DFT results

Formula  System  Theory  Remark  Result
an isolated pair of neutral Ca and Ta atoms  lowest electronic state found, classical scattering by the repulsive part of the potential, by centre-of-mass energy  scalar-relativistic MP2  not checked against measurements; less sure, as one determinant describes the pair poorly  cross section for momentum transfer at an energy of 100 eV 4.20 Å²; cross section for momentum transfer at an energy of 300 eV 2.61 Å²; cross section for momentum transfer at an energy of 1000 eV 1.44 Å²; cross section for momentum transfer at an energy of 3000 eV 0.753 Å²
isolated neutral Ag–Te atom pair  lowest electronic state obtained, classical binary collision, repulsive part of the potential only, energy in the centre-of-mass frame  scalar-relativistic CCSD(T)  not checked against measurements  cross section for momentum transfer at an energy of 100 eV 5.38 Å²; cross section for momentum transfer at an energy of 300 eV 3.56 Å²
isolated neutral Pd–Ta atom pair  lowest electronic state obtained, classical binary collision, repulsive part of the potential only, energy in the centre-of-mass frame  scalar-relativistic r2SCAN  not checked against measurements  cross section for momentum transfer at an energy of 100 eV 4.84 Å²; cross section for momentum transfer at an energy of 300 eV 3.26 Å²; cross section for momentum transfer at an energy of 1000 eV 1.95 Å²; cross section for momentum transfer at an energy of 3000 eV 1.11 Å²
isolated neutral Ne–Br atom pair  lowest electronic state obtained, classical binary collision, repulsive part of the potential only, energy in the centre-of-mass frame  scalar-relativistic CCSD(T)  not checked against measurements  cross section for momentum transfer at an energy of 100 eV 2.85 Å²; cross section for momentum transfer at an energy of 300 eV 1.70 Å²; cross section for momentum transfer at an energy of 1000 eV 0.829 Å²; cross section for momentum transfer at an energy of 3000 eV 0.374 Å²